Computed values

compound  system  method  remark  result
bare Ir(111) surface  C atom (in C7H9; bonded to 3 H and C) of the adsorbed product of the step Ru(EtCp)2 → Ru(EtCp)* + EtCp*, coverage 0.98 per nm²  PBEsol ΔSCF on r2SCAN+rVV10 geometries  not checked against measurements; the product may have lower forms  core-level C 1s binding-energy shift (relative to C bonded to 3 H and C in gaseous Ru(EtCp)2, after adding the adsorbate-free surface's work function) -0.28 eV
fluorinated (1̄11) surface of monoclinic HfO₂ with 18.3 F atoms per nm²  C atom (bonded to 3 H and C; one of 2 alike) of intact adsorbed acetone, coverage 0.76 per nm²  r2SCAN ΔSCF on r2SCAN+rVV10 geometries  not checked against measurements; the surface is metastable, as it has a lower form; a bond of the surface opens  C 1s BE shift relative to C bonded to 3 H and C in isolated gas-phase Me2CO 0.53 eV; initial-state part of the C 1s shift (relative to C bonded to 3 H and C in gaseous acetone) 1.63 eV; final-state (screening) part of the C 1s shift (relative to C bonded to 3 H and C in gaseous acetone) -1.10 eV